DFT results

[r2SCAN+U] strontium manganese ruthenium oxide Sr6Mn3RuO14 [Amm2]: nearest neighbours (Mn–O) = 1.88 Å, nearest neighbours (Ru–O) = 1.93 Å, nearest neighbours (Sr–O) = 2.45 Å
[r2SCAN+rVV10] C13H12F3N5 [P-1]: nearest neighbours (C–H) = 1.08 Å, nearest neighbours (C–N) = 1.32 Å, nearest neighbours (C–F) = 1.35 Å, nearest neighbours (N–N) = 1.35 Å, nearest neighbours (C–C) = 1.38 Å
[r2SCAN meta-GGA] K2TiH2F8 [P21/c]: nearest neighbours (H–F) = 0.96 Å, nearest neighbours (Ti–F) = 1.85 Å, nearest neighbours (K–F) = 2.66 Å
[r2SCAN meta-GGA] Zr-Rh-Ga compound Zr4RhGa [I422]: nearest neighbours (Rh–Ga) = 2.68 Å, nearest neighbours (Zr–Ga) = 2.85 Å
[r2SCAN meta-GGA] Sc8IrZn2 [C2/m]: nearest neighbours (Sc–Ir) = 2.67 Å, nearest neighbours (Sc–Zn) = 2.67 Å
[r2SCAN meta-GGA] ordered Ag2In0.5Ga0.5 [Cmcm]: nearest neighbours (Ga–Ga) = 2.67 Å, nearest neighbours (Ag–Ag) = 2.79 Å, nearest neighbours (In–Ga) = 2.87 Å
[r2SCAN meta-GGA] Sc-Zn-Bi compound Sc6ZnBi2 [P-62m]: nearest neighbours (Sc–Zn) = 2.76 Å, nearest neighbours (Sc–Bi) = 3.02 Å
[r2SCAN meta-GGA] Ca-Pd-Al compound Ca4Pd2Al3 [C2/m]: nearest neighbours (Pd–Al) = 2.57 Å, nearest neighbours (Ca–Pd) = 2.95 Å
[r2SCAN meta-GGA] Cr-Au-Zn compound CrAu6Zn [P4/mmm]: nearest neighbours (Au–Au) = 2.87 Å, nearest neighbours (Au–Zn) = 2.87 Å, nearest neighbours (Cr–Au) = 2.87 Å
[r2SCAN+rVV10] cesium thallium arsenide Cs6TlAs3 [P21/m]: nearest neighbours (Tl–As) = 2.64 Å, nearest neighbours (Cs–As) = 3.54 Å, nearest neighbours (Cs–Cs) = 3.62 Å
[r2SCAN meta-GGA] PuGeOSe2 [P21/m]: nearest neighbours (Pu–O) = 2.31 Å, nearest neighbours (Ge–Se) = 2.60 Å
[r2SCAN meta-GGA] Hf9W4Se [P63/mmc]: nearest neighbours (W–W) = 2.72 Å, nearest neighbours (Hf–Se) = 2.74 Å, nearest neighbours (Hf–W) = 2.86 Å
[r2SCAN+rVV10] cerium americium selenide CeAmSe3 [Cmcm]: nearest neighbours (Ce–Se) = 2.83 Å, nearest neighbours (Am–Se) = 2.92 Å
[r2SCAN meta-GGA] Li4ZrF8 [Pnma]: nearest neighbours (Li–F) = 1.92 Å, nearest neighbours (Zr–F) = 2.03 Å
[r2SCAN+U] TlCr(PO4)2 [R-3]: nearest neighbours (P–O) = 1.53 Å, nearest neighbours (Cr–O) = 1.89 Å, nearest neighbours (Tl–O) = 2.81 Å
[r2SCAN meta-GGA] Sc4AsSe2 [Cmcm]: nearest neighbours (Sc–Se) = 2.59 Å, nearest neighbours (Sc–As) = 2.69 Å
[r2SCAN meta-GGA] Er-Ni-Ga compound Er6Ni2Ga [Immm]: nearest neighbours (Ni–Ni) = 2.37 Å, nearest neighbours (Er–Ni) = 2.67 Å, nearest neighbours (Er–Ga) = 2.95 Å
[r2SCAN+U] silver copper rhodium oxide Ag3CuRh2O6 [C2/m]: nearest neighbours (Cu–O) = 2.00 Å, nearest neighbours (Rh–O) = 2.02 Å, nearest neighbours (Ag–O) = 2.09 Å
[r2SCAN meta-GGA] BaSr(CN2)Cl2 [Cm]: nearest neighbours (C–N) = 1.23 Å, nearest neighbours (Sr–N) = 2.63 Å, nearest neighbours (Ba–N) = 2.75 Å, nearest neighbours (Sr–Cl) = 3.02 Å
[r2SCAN+rVV10] rubidium scandium uranium sulfide Rb3ScU2S6 [C2/m]: nearest neighbours (Sc–S) = 2.66 Å, nearest neighbours (U–S) = 2.81 Å, nearest neighbours (Rb–S) = 3.27 Å
[r2SCAN meta-GGA] RbHClF [Ima2]: nearest neighbours (H–F) = 1.00 Å, nearest neighbours (H–Cl) = 1.80 Å, nearest neighbours (Rb–F) = 3.06 Å
[r2SCAN meta-GGA] magnesium rhodium hydride Mg2RhH5 [P4/nmm]: nearest neighbours (Rh–H) = 1.64 Å, nearest neighbours (Mg–H) = 2.25 Å
[r2SCAN+rVV10] CH5ClNO3PZn [P21/c]: nearest neighbours (N–H) = 1.03 Å, nearest neighbours (H–C) = 1.09 Å, nearest neighbours (P–O) = 1.52 Å, nearest neighbours (Zn–O) = 1.93 Å, nearest neighbours (Zn–Cl) = 2.24 Å
[r2SCAN meta-GGA] magnesium palladium telluride Mg2Pd6Te [P-62m]: nearest neighbours (Mg–Pd) = 2.62 Å, nearest neighbours (Pd–Te) = 2.71 Å
[r2SCAN+U] silver copper iron fluoride AgCuFeF6 [C2/c]: nearest neighbours (Cu–F) = 1.90 Å, nearest neighbours (Fe–F) = 1.92 Å, nearest neighbours (Ag–F) = 2.42 Å
[r2SCAN+rVV10] Y5SiSe5 [C2/m]: nearest neighbours (Y–Se) = 2.81 Å, nearest neighbours (Y–Si) = 2.81 Å
[r2SCAN+U+rVV10] rubidium thallium tungsten chloride RbTlWCl6 [P-31c]: nearest neighbours (W–Cl) = 2.40 Å, nearest neighbours (Tl–Cl) = 3.19 Å, nearest neighbours (Rb–Cl) = 3.26 Å
[r2SCAN meta-GGA] Sc3RhSi3 [C2/m]: nearest neighbours (Rh–Si) = 2.35 Å, nearest neighbours (Si–Si) = 2.41 Å, nearest neighbours (Sc–Si) = 2.75 Å
[r2SCAN+rVV10] C10H11NO4 [P-1]: nearest neighbours (H–O) = 1.01 Å, nearest neighbours (C–H) = 1.08 Å, nearest neighbours (C–O) = 1.21 Å, nearest neighbours (C–C) = 1.34 Å, nearest neighbours (C–N) = 1.38 Å
[r2SCAN meta-GGA] Au-In-Bi compound Au4In2Bi [C2/c]: nearest neighbours (Au–Au) = 2.80 Å, nearest neighbours (Au–In) = 2.81 Å, nearest neighbours (Au–Bi) = 2.99 Å
[r2SCAN meta-GGA] Ni3CuGe2 [Imma]: nearest neighbours (Ni–Ge) = 2.35 Å, nearest neighbours (Cu–Cu) = 2.53 Å
[r2SCAN meta-GGA] bismuth iridium sulfide BiIrS2 [R-3m]: nearest neighbours (Ir–S) = 2.37 Å, nearest neighbours (Bi–S) = 2.85 Å